We ran hybrid DFT (HSE06) on Hf2S2SeTe (space group Cm, no. 8) (Cm-ordered, unlike-pair fraction 50%) (remark: doubtful: it includes the strain energy of another functional's geometry) and found that its energy relative to the Pm order with 60% unlike pairs is -11.49 meV/atom.